DFT results

According to PET-OMAD-S (machine-learned potential), Sr2AlGeBi [P21/m] has a formation enthalpy of -0.6 eV/atom.
At the GGA-PBEsol level, Sr4Te3 [R-3m] shows a formation enthalpy of -1.4 eV/atom.
According to r²SCAN, Ti4IrRh [P4/mmm] has a formation enthalpy of -0.7 eV/atom.
As measured, InN (P63mc) has a formation enthalpy of -4.8 kcal/mol, or -0.104 eV/atom (298 K). According to LDA, zinc-blende InN has a formation enthalpy of -0.2 eV/atom.
According to PET-OMat-S (machine-learned potential), Ti3Mo [Fm-3m] has a formation enthalpy of 0.0 eV/atom.
At the HSE06 level, CaB2C2 [I4/mcm] shows a formation enthalpy of -0.4 eV/atom.
According to MACE-MPA-0 (machine-learned potential), MgTm [Pm-3m] has a formation enthalpy of -0.1 eV/atom.
At the GGA-PBEsol level, TaV5Cr2 [I4/mmm] shows a formation enthalpy of 0.0 eV/atom.
According to LDA, Sr2CaAg3 [P-3m1] (remark: doubtful: it includes the strain energy of another functional's geometry) has a formation enthalpy of -0.2 eV/atom.
According to GAM, Pb3S2Se [P21/m] (remark: doubtful: it includes the strain energy of another functional's geometry) has a formation enthalpy of -0.4 eV/atom.
According to HSE06, Ag5Al6 [C2/m] (remark: doubtful: it includes the strain energy of another functional's geometry) has a formation enthalpy of 0.0 eV/atom.
At the GGA-PBEsol level, BaSnS3 [Pnma] shows a formation enthalpy of -1.2 eV/atom.
According to HSE06, RbTl2F7 [Cmmm] has a formation enthalpy of -2.1 eV/atom.
According to r²SCAN, Mg2Au3Ag3Hg [Cm] has a formation enthalpy of -0.2 eV/atom.
At the LDA level, CdInGaGeN4 [I-4] (remark: doubtful: it includes the strain energy of another functional's geometry) shows a formation enthalpy of -0.3 eV/atom.
At the OFR2 level, RhPt3 [I4/mmm] (remark: doubtful: it includes the strain energy of another functional's geometry) shows a formation enthalpy of 0.0 eV/atom.